compound, case, method, remark, "free surface segregation energy E_seg (bulk Cu substitutional reference, as-cleaved solute site, exothermic negative) [eV]"
Zn at the Σ13 (431) symmetric tilt grain boundary about [-111] in fcc Cu, 1 solute atom per 0.98 nm², DFT (r2SCAN), not checked against measurements, -0.25